DFT results

a-InGaZnO4 surface with an areal OH density of 6.9 × 10¹⁴ cm⁻², reaction O-H* + Si2H6 → O-SiH3* + SiH4 (first ligand exchange), cell area 1.16 nm² by transition-state theory on rev-vdW-DF2//r2SCAN+rVV10 (remark: r2SCAN+rVV10 missed its lab check on barriers; one patch of a glass that a learned potential made) -> log10 surface reaction rate constant (s⁻¹, from the adsorbed state, 300 °C) 3.0, log10 surface reaction rate constant (s⁻¹, from the adsorbed state, 400 °C) 4.3